TaNbV2O6 in R3
functional: r²SCAN
density of states within about 0.4 eV of the Fermi level: 0.279 states/eV per atom
spin polarisation near the Fermi level: -48.65 %
largest spin moment on one atom: 2.040 μB

Sc8GaB18 in R-3m, no. 166, far pair
functional: r²SCAN
density of states within about 0.4 eV of the Fermi level: 0.252 states/eV per atom
interaction energy of the pair (negative for attraction): 0.151 eV

Ti2W in I4/mmm, no. 139, neutral missing tungsten atom, 27-atom cell
functional: r²SCAN
density of states within about 0.4 eV of the Fermi level: 1.490 states/eV per atom

Nb2Mo3Se10, tungsten substitutional on niobium (site 2 of 2) in a sheet, 1 in 4
functional: r²SCAN
density of states within about 0.4 eV of the Fermi level: 0.314 states/eV per atom

6H-BaFeO3 in P63/mmc, Ag substituting for Fe (site 1 of 2), 1 in 6
functional: HSE06
density of states within about 0.4 eV of the Fermi level: 0.002 states/eV per atom
net spin moment of the cell: 17 μB
largest spin moment on one atom: 4.094 μB

MgPd2Ga in P4/mmm, no. 123, neutral gallium-on-palladium antisite, 32-atom cell
functional: r²SCAN
density of states within about 0.4 eV of the Fermi level: 0.350 states/eV per atom

ScPt2Zn in I4/mmm, no. 139, neutral missing zinc atom, 32-atom cell
functional: PBEsol
density of states within about 0.4 eV of the Fermi level: 0.320 states/eV per atom

TiSn2PtS8 in P2/m, no. 10, neutral missing sulfur atom (next to 1 Pt and 2 Sn), 24-atom cell
functional: rev-vdW-DF2
density of states within about 0.4 eV of the Fermi level: 0.226 states/eV per atom

Ge4Si9C in Cm
functional: LDA
density of states within about 0.4 eV of the Fermi level: 0.068 states/eV per atom

Co3Cu3Sn2 in Pmmm, no. 47
functional: HISS
density of states within about 0.4 eV of the Fermi level: 0.250 states/eV per atom
spin polarisation near the Fermi level: -19.22 %
largest spin moment on one atom: 1.807 μB

Ti2CoNi in Amm2, no. 38
functional: r²SCAN
density of states within about 0.4 eV of the Fermi level: 0.754 states/eV per atom

Ti3Ta3C4Si2 in P-3m1, no. 164, neutral nitrogen at an interstitial site, 48-atom cell
functional: r²SCAN+rVV10
density of states within about 0.4 eV of the Fermi level: 0.312 states/eV per atom

MgCu4Bi in F-43m, no. 216
functional: HISS
density of states within about 0.4 eV of the Fermi level: 0.261 states/eV per atom
shear modulus (Hill average): 32.42 GPa
Young's modulus (Hill average): 86.49 GPa
elastic constant C11: 118.5 GPa
elastic constant C12: 70.91 GPa
elastic constant C44: 39.87 GPa

δ′-NbN, yttrium substitutional on niobium, 1 in 18
functional: r²SCAN+SOC
density of states within about 0.4 eV of the Fermi level: 0.260 states/eV per atom

MnRe3Al2 in Amm2, no. 38
functional: LDA
density of states within about 0.4 eV of the Fermi level: 0.532 states/eV per atom

Ti3Rh2NiGaAl2 in Amm2, no. 38, neutral nickel-on-titanium antisite (site 2 of 2), 27-atom cell
functional: optB88-vdW
density of states within about 0.4 eV of the Fermi level: 0.683 states/eV per atom

Ba2LaZrO6 in C2/m, neutral Zr-on-Ba antisite, 30-atom cell
functional: r²SCAN+SOC
density of states within about 0.4 eV of the Fermi level: 0.680 states/eV per atom

YGa4Al in Pmma, no. 51, nickel substitutional on aluminum, 1 in 4
functional: HSE06
density of states within about 0.4 eV of the Fermi level: 0.329 states/eV per atom

Hf3Zr2N5 in Cm
functional: PBEsol
density of states within about 0.4 eV of the Fermi level: 0.340 states/eV per atom

Cu2HgSnS2Te2 in Fmm2, no. 42, silver substitutional on mercury, 1 in 4
functional: r²SCAN-L
density of states within about 0.4 eV of the Fermi level: 0.309 states/eV per atom

SnSi6C4Ge3 in P1, no. 1
functional: PBEsol
density of states within about 0.4 eV of the Fermi level: 0.175 states/eV per atom

L12 FePd3 in Pm-3m, no. 221, ruthenium substitutional on iron, 1 in 8
functional: HSE06
density of states within about 0.4 eV of the Fermi level: 0.378 states/eV per atom
spin polarisation near the Fermi level: -30.16 %
largest spin moment on one atom: 3.823 μB

TaFePt2 in I4/mmm, neutral Pt-on-Fe antisite, 36-atom cell
functional: r²SCAN
density of states within about 0.4 eV of the Fermi level: 0.484 states/eV per atom
spin polarisation near the Fermi level: -46.63 %
net spin moment of the cell: 20.79 μB
largest spin moment on one atom: 2.891 μB

TiAg2Cu3Al4 in Cm, no. 8, neutral missing silver atom (13-fold site), 30-atom cell
functional: r²SCAN
density of states within about 0.4 eV of the Fermi level: 0.480 states/eV per atom